First-principles data

| compound | case | functional | result |
|---|---|---|---|
| sapphire (alumina) | C incorporated on the Al sublattice paired with La incorporated on the Al sublattice, charge 0, spin 1/2, about C1 symmetry | r²SCAN on HSE06 geometries | net spin on all the Al atoms 0.03 electrons; net spin on all the C atoms 0.69 electrons; net spin on all the La atoms 0.01 electrons; net spin on all the O atoms 0.27 electrons |
| aluminum nitride | Cr incorporated on the Al sublattice, charge +1, spin 1, about C3v symmetry | r²SCAN on HSE06 geometries | net spin on all the Al atoms 0.07 electrons; net spin on all the Cr atoms 1.93 electrons; net spin on all the N atoms 0.00 electrons |